DFT results

With r2SCAN+U shifted to the HSE06 gap, we obtain for V2SbO6 (space group P4_2nm) a refractive index at 589 nm (E ⊥ c) of 2.25 and a n_c(589 nm) of 2.65. Calculations on AuScY (space group Pnma) with DFT (r2SCAN) yield a lightness (L*) of 74, a CIELAB a* (+ red, − green) of 5, a CIELAB yellow-blue coordinate b* of 1 and a C* of 5.